Q: What does PBEsol give for the band of the bend of OH bonded to Si (mixed with the Si-O stretch of OH bonded to Si; the 2nd highest in wavenumber of 3 such; one mode per cell) at the reacting site after the step O-H* + SiPh(OMe)3 → O-SiPh(OMe)2* + MeOH on α-cristobalite SiO2(101) with 4.9 single silanols per nm² (1.6 nm² cell) (remark: not checked against measurements; another conformer than in r2SCAN+rVV10; the product may have lower forms; rough, from few k-points)?
A: The per-cell infrared absorption intensity summed over x and y in the surface plane is 6.8 km/mol.

Task: estimate the PBEsol result for the band of the umbrella of CH3 bonded to N (3 modes per cell) at the reacting site after the step N-H* + Hf(NEtMe)4 → N-Hf(NEtMe)3* + HNEtMe on NH2/H-terminated Si(100)-(2×1) (one of each per dimer, all NH2 on the same side of the dimer row) (1.2 nm² cell) (remark: not checked against measurements; the product may have lower forms).
Answer: IR intensity per cell with the field normal to the surface 1.9 km/mol